First-principles data

compound & case & functional & WF [eV] \\
\hline
CaPtAl$_{2}$ & (11$\bar{2}$0) thin film, approximately 9 Å thick, indexed in the ordered unit cell, with In on the outermost Al sites & HISS & 3.93 \\